We ran DFT (r2SCAN) on an O atom (bonded to 1 In and 2 Ga; 3.43 Å from the defect) at interstitial H (charge -1; as H on metal; nearest metals In at 1.9 Å, In at 2.1 Å, Ga at 2.8 Å, In at 3.0 Å and Ga at 3.0 Å) in a-In–Ga–Zn–O with cation ratio In:Ga:Zn = 1:4:1 (remark: such values missed their lab check; a learned potential made the glass; usually not the lowest form at this charge) and found that its C_Q (e²qQ/h) of ¹⁷O is 5.10 MHz and its η (EFG) is 0.68.
When an O atom (bonded to 4 In; 2.64 Å from the defect) at an O vacancy with one H 2.6 Å away (charge -1; as H on metal; the missing O was bonded to 4 In; the metals nearest to the vacant site are In at 1.8 Å, In at 2.1 Å, In at 2.3 Å, In at 3.0 Å and In at 3.9 Å) in amorphous form of In2O3 is calculated with HSE06 on r2SCAN geometries (remark: such values missed their lab check; a learned potential made the glass; it may ionize in a larger cell; metals trap two of the electrons, and in HSE06 such forms are almost never as stable as charge +1), the C_Q (e²qQ/h) of ¹⁷O is 1.98 MHz.
When an O atom (bonded to 2 In and 1 Zn; 3.01 Å from the defect) at an O vacancy with one H 3.0 Å away (charge -1; as H on metal; the missing O was bonded to 1 In and 2 Zn; the metals nearest to the vacant site are In at 1.5 Å, Zn at 1.7 Å, Zn at 2.6 Å, Ga at 3.1 Å and Zn at 3.1 Å) in a-In–Ga–Zn–O with cation ratio In:Ga:Zn = 1:1:4 is calculated with HSE06 on r2SCAN geometries (remark: such values missed their lab check; a learned potential made the glass; metals trap two of the electrons, and in HSE06 such forms are almost never as stable as charge +1), the C_Q (e²qQ/h) of ¹⁷O is 5.29 MHz.
When an O atom (bonded to 1 Ga and 3 Zn; 3.34 Å from the defect) at an O vacancy (charge 0; the missing O was bonded to 4 Zn; nearest metals Zn at 1.6 Å, Zn at 1.8 Å, Zn at 1.8 Å, Zn at 2.9 Å and Zn at 3.1 Å) in amorphous In-Ga-Zn oxide (In:Ga:Zn = 1:3:6) is calculated with LAK on r2SCAN geometries (remark: such values missed their lab check; a learned potential made the glass), the C_Q (e²qQ/h) of ¹⁷O is 2.12 MHz.
When an O atom (bonded to 1 In and 3 Zn; 2.93 Å from the defect) at an O vacancy holding one H (charge +1; as H on metal; the missing O was bonded to 1 In and 2 Zn; nearest metals Zn at 1.7 Å, Zn at 1.9 Å, In at 2.2 Å, Zn at 3.3 Å and Zn at 3.5 Å) in In-Zn-O in the amorphous phase (In:Zn at. ratio 1:1) is calculated with LAK on r2SCAN geometries (remark: such values missed their lab check; a learned potential made the glass), the C_Q (e²qQ/h) of ¹⁷O is -1.92 MHz.
When an O atom (bonded to 4 In; 3.92 Å from the defect) at interstitial H (charge -1; as a hydroxyl; nearest metals Zn at 2.5 Å, In at 2.6 Å, In at 2.6 Å, In at 2.7 Å and In at 3.1 Å) in In-Zn-O in the amorphous phase (In:Zn at. ratio 5:1) is calculated with DFT (r2SCAN) (remark: such values missed their lab check; a learned potential made the glass; it may ionize in a larger cell; metals trap two of the electrons, and in HSE06 such forms are almost never as stable as charge +1; includes a lasting rearrangement of the glass), the C_Q (e²qQ/h) of ¹⁷O is 2.60 MHz and the η (EFG) is 0.82.
We ran LAK on r2SCAN geometries on an O atom (bonded to 2 Ga and 1 Zn; to 1 Ga and 2 Zn without the defect; 2.49 Å from the defect) at an O vacancy (charge 0; the missing O was bonded to 2 In and 1 Ga; nearest metals Ga at 1.4 Å, In at 2.0 Å, In at 2.0 Å, Ga at 3.1 Å and Zn at 3.1 Å) in a-InGaZnO4 at a low density of 4.75 g/cm³ (remark: such values missed their lab check; a learned potential made the glass; the sign means little, as η is near 1) and found that its C_Q (e²qQ/h) of ¹⁷O is -4.49 MHz.
When an O atom (bonded to 4 In at 2.09 to 2.26 Å) in In-Ga-O in the amorphous phase (In:Ga at. ratio 3:1) (defect-free, quenched sample 8) is calculated with DFT (r2SCAN) (remark: such values missed their lab check; a learned potential made the glass), the C_Q (e²qQ/h) of ¹⁷O is 2.76 MHz and the η (EFG) is 0.82.